Computed values

| formula | symmetry | theory | average distance between each Ga atom and its closest neighbour [Å] | average distance between each Al atom and its closest neighbour [Å] |
|---|---|---|---|---|
| Al5GaNP2As3 | Cm | DFT (r2SCAN) | 2.216 | 2.165 |